Simulation summary

Calculations on Na3IrB [P4/nmm] with r²SCAN yield a mean imaginary relative permittivity ε″ due to interband transitions in the 800–2500 nm range of 9.9, a volume-normalized absorption cross-section of a small spherical particle in water, averaged over λ = 700–1350 nm of 10.5 μm² per μm³ and a volume-normalized absorption cross-section of a small spherical particle in water, averaged over λ = 400–700 nm of 68.9 μm² per μm³.
Calculations on Ba2InO [Cmcm] with r²SCAN+rVV10 yield a mean imaginary relative permittivity ε″ due to interband transitions in the 800–2500 nm range of 11.4, a volume-normalized absorption cross-section of a small spherical particle in water, averaged over λ = 700–1350 nm of 7.6 μm² per μm³ and a volume-normalized absorption cross-section of a small spherical particle in water, averaged over λ = 400–700 nm of 28.8 μm² per μm³.